Computed values

Crystal & Space group & Case & Theory & Surface energy γ [J/m^2] \\
\hline
CuPd₇As₂ & No. 139 & (100) surface plane, film thickness 4.0 Å & PET-OMAD-S (machine-learned potential) & 1.32 \\
CrLiSe₂ & No. 164 & (10-10) surface plane, film thickness 9.5 Å & DFT-PBEsol & 0.74 \\
AlGaCa₆ & No. 139 & (100) surface plane, film thickness 5.2 Å & DFT-r2SCAN & 0.58 \\
Zr2Co2Al & P4/mbm & (100) surface, 13.7 Å film & DFT-r2SCAN & 2.14 \\